Calculated properties

rev-vdW-DF2 run on SiH2Br2/MoSi2(10-11) (hexagonal phase, Si termination) finished: Br-Si bond length within the adsorbate = 2.23 Å, Si-H bond length within the adsorbate = 1.48 Å